Calculated properties

Formula & Symmetry & Functional & Average volume per atom [A^3/atom] \\
\hline
BaYS$_2$ & R-3m, #166 & r2SCAN & 25.9 \\
Mg$_3$Rh$_5$B$_2$ & P4/mbm, #127 & r2SCAN & 13.0 \\